Calculated properties

transition-state theory on optB88-vdW//r²SCAN+rVV10 gives the reaction O-[C3H9Si]* + CoCp2 → O-Co(C5H5)* + [C3H9Si]C5H5 (CoCp2 = bis(cyclopentadienyl)cobalt) at a full inhibitor layer of (dimethylamino)trimethylsilane (bound by SiMe3(NMe2) + H* → SiC3H9* + C2H7N; 2.8 per nm²), less one molecule per cell, on amorphous SiO2 with 4.1 OH per nm² (1.45 nm² cell, gas at 10 Pa) (remark: not checked against measurements; a structure isn't fully relaxed; from a constrained structure, not a true saddle; one patch of a glass that a learned potential made; the slab has a lower form; with estimated vibrations) a log10 of the rate constant of the reaction from the adsorbed state in s⁻¹ (250 °C) of -19.4.
transition-state theory on optB88-vdW//r²SCAN+rVV10 gives the reaction N-H* + Ta(NtBu)(NMe2)3 → N-Ta(NHtBu)(NMe2)3* (Ta(NtBu)(NMe2)3 = (tert-butylimido)tris(dimethylamido)tantalum) on amorphous Si3N4 with 4.3 NH2 and 4.3 NH per nm² (1.16 nm² cell, gas at 10 Pa) (remark: r2SCAN+rVV10 missed its lab check on sticking probabilities; crowded by its periodic images; its edge-sharing tetrahedra may be unusually reactive; one patch of a glass that a learned potential made; the slab has a lower form; with estimated vibrations) a log10 of the rate constant of the reaction from the adsorbed state in s⁻¹ (250 °C) of 5.5.
transition-state theory on rev-vdW-DF2//r²SCAN+rVV10 predicts that the reaction O-H* + Hf(NMe2)4 → O-Hf(NMe2)3* + HNMe2 (Hf(NMe2)4 = tetrakis(dimethylamido)hafnium) at a full inhibitor layer of 1,2,4-triazole (bound by triazole + OH* → C2H2N3* + H2O; 4.2 per nm²) on a-HfO$_2$ with an OH site density of 6.7 sites/nm² (1.19 nm² periodic slab, gas held at 10 Pa) (remark: not checked against measurements; one patch of a glass that a learned potential made; with estimated vibrations) has a log10 of the rate constant of the reaction from the adsorbed state in s⁻¹ (250 °C) of 0.1.
transition-state theory on HSE06-D3(BJ)//r²SCAN+rVV10 predicts that the reaction O-H* + Ru(cymene)(chd) → O-Ru(chd)(cymene·H)* (Ru(cymene)(chd) = (1,3-cyclohexadiene)(p-cymene)ruthenium) on amorphous Al2O3 with 7.2 OH per nm² (1.11 nm² cell, gas at 10 Pa) (remark: r2SCAN+rVV10 missed its lab check on sticking probabilities; a lower path may exist; an approximate top, which may be no true saddle; crowded by its periodic images; includes a surface proton's move; one patch of a glass that a learned potential made; the slab has a lower form) has a log10 of the rate constant of the reaction from the adsorbed state in s⁻¹ (250 °C) of -9.8.